Calculated properties

SiAsS [P-1] by HSE06+SOC => intrinsic conductivity per unit relaxation time (σ/τ) at T = 900 K 5.1e-05 ×10¹⁸ per Ω m s
wurtzite-derived MgGeN₂ by DFT (r2SCAN) => maximum thickness-shear electromechanical coupling coefficient k² 7.8 %, max. e31,f (clamped film) 1.09 C m⁻², energy-harvesting figure of merit FOM_max 13.4 GPa
tetragonal CsMnAs [P4/nmm] by r2SCAN+rVV10 => first moment of the normalized cesium partial phonon density of states 67 cm⁻¹, first moment of the normalized manganese partial phonon density of states 161 cm⁻¹, first moment of the normalized arsenic partial phonon density of states 144 cm⁻¹
orthorhombic BaCaGe [Pnma], holes by HSE06+SOC => Seebeck coefficient at 600 K and a carrier concentration of 1e+18 cm⁻³ 611 uV/K, Seebeck coefficient at 600 K and a carrier concentration of 1e+19 cm⁻³ 479 uV/K, Seebeck coefficient at 600 K and a carrier concentration of 1e+20 cm⁻³ 283 uV/K, Seebeck coefficient at 600 K and a carrier concentration of 1e+21 cm⁻³ 116 uV/K
hexagonal BaTiSi₃O₉ [P6̄c2] by DFT (r2SCAN) => Si–O nearest-neighbor distance 1.61 Å, Ti–O nearest-neighbor distance 1.95 Å, Ba–O nearest-neighbor distance 2.77 Å
tetragonal HfZr₄C₅ [I4/mmm] by PBEsol+SOC => electron–phonon coupling constant λ 0.16, relative contribution of the three lowest phonon branches to λ 10 %, T_c 0.00 K, T_c^aniso 0.00 K, γ (with electron-phonon mass enhancement) 3.3 mJ/(K² mol of formula units), N_↑(E_F) + N_↓(E_F) 0.12 per eV per atom
orthorhombic SrCu₂O₃ [Cmmm], temp. 600 K by DFT (r2SCAN) => median heat-carrier speed in the least thermally conductive direction 1.9 km s⁻¹, median lifetime of the phonons responsible for heat conduction along the hardest heat-flow direction 3.0 ps
rhombohedral Y₆MoO₁₂ [R3̄], O(1s) photoemission peak by hybrid DFT (HSE06) => binding energy relative to the valence band maximum 526.16 eV